| Crystal | Space group | Case | Method | Remark | Result |
|---|---|---|---|---|---|
| CuGaSi2O6 | No. 155 | - | SevenNet-0 (machine-learned potential) | - | lowest zone-center optical phonon frequency (negative if imaginary) -138.8 cm-1 |
| Cs2Mg2Si2O7 | No. 162 | - | PBE0 | - | theoretical bandgap 6.88 eV |
| CsRbHgGeSe4 | No. 23 | - | r²SCAN | - | density 5.273 g/cm³; average nearest-neighbor distance ⟨d_NN⟩ 2.714 Å; unit-cell edge length a 7.057 Å; b-axis length 8.414 Å; length of lattice vector c 8.565 Å; avg. distance from Rb to its 14 NNs 3.816 Å |
| CuCdAlS3 | No. 8 | - | PET-OMAD-S (machine-learned potential) | - | Voigt–Reuss–Hill shear modulus 25.33 GPa; VRH Young's modulus 68.31 GPa; ν_H 0.349; polycrystalline P-wave velocity 5.135 km s⁻¹; polycrystalline shear wave velocity 2.476 km s⁻¹; Debye temperature Θ_D from the average sound velocity 305.1 K |
| AlIn6GaN8 | No. 156 | - | HISS | - | theoretical bandgap 1.76 eV |
| La2SeO5 | No. 39 | - | r²SCAN+rVV10 | doubtful | average electron effective mass 2.85 m_0 |
| LaScGe2O7 | No. 5 | - | r²SCAN | - | average electron effective mass 0.50 m_0 |
| Cu2GeS2Te | No. 44 | +2% strain applied along the [010] axis | HSE06 | - | volume 21.5 Å3/atom |